HSE06+D3 predicts that TeS2 in C2 has a shortest distance between tellurium and a neighbouring atom of 2.417 Å. DFT-HSE06 gives Cd5Hg2S6Se in Imm2 (+2% strain along the [100] axis, no transverse cell relaxation) a computed band gap of 1.20 eV.